| crystal | case | theory | remark | Δ$_{r}$E for separately adsorbed species [eV] |
|---|---|---|---|---|
| CH$_{3}$CH$_{2}$OH(a) → CH$_{3}$CH$_{2}$O(a) + H(a) on the Mo(110) surface with a preadsorbed bromine density of 5.3 atoms/nm² | cell cross-section 1.12 nm^2 | r2SCAN+rVV10//rev-vdW-DF2 | not checked against measurements; the layer rearranges into a higher form than its reference, and a lower one may exist | -1.39 |
| breakup of surface-bound C$_{2}$H$_{6}$ into surface-bound C$_{2}$H$_{5}$ and H fragments on (021)-oriented, Si-terminated C49 TiSi$_{2}$ (crystal axes chosen so that a < c < b) | - | optB88-vdW//rev-vdW-DF2 | not checked against measurements | -0.45 |
| reaction Al(acac)(CH3)* → Al(CH3)* + acac* on Ru(0001) | acac: acetylacetonate | RPBE//rev-vdW-DF2 | this method puts whole depositions too far uphill | 0.75 |
| reaction of adsorbed WOCl$_{4}$ with adsorbed Si(CH$_{3}$)$_{3}$ to form adsorbed WOCl$_{3}$ and SiCl(CH$_{3}$)$_{3}$ on W(110) | - | rev-vdW-DF2 | this method puts whole depositions too far uphill | 0.30 |